First-principles data

| Crystal | Space group | Functional | Lowest zone-centre optic mode frequency (negative when imaginary) [cm-1] |
|---|---|---|---|
| YNi2Zn4 | I4/mmm | GGA-PBEsol | 102.4 |
| YTi2Ga2 | I4/mmm | GGA-PBEsol | 131.8 |
| V2MoFe | Fm-3m | PET-OMat-S (machine-learned potential) | 223.6 |
| Hf3Co2Cu | P4/mmm | PET-OMat-S (machine-learned potential) | 51.19 |
| HgZnS2 | Pmn21 | GGA-PBEsol | 25.61 |
| SrCuBi | R3m | PET-OMat-S (machine-learned potential) | 45.30 |
| Cs2PbCl2At2 | I4/mmm | PET-MAD-S 1.6 (machine-learned potential) | 28.84 |
| CoAg3Al3 | R3m | GGA-PBEsol | 43.25 |
| AuAgCu2 | Pmmm | EAM (force field) | 74.71 |
| BeZnGe2As4 | I-42m | GGA-PBEsol | 78.22 |
| Au2Ag3Cu2 | Cmmm | GGA-PBEsol | 35.89 |
| Sc3Se2S | Immm | GGA-PBEsol | 83.55 |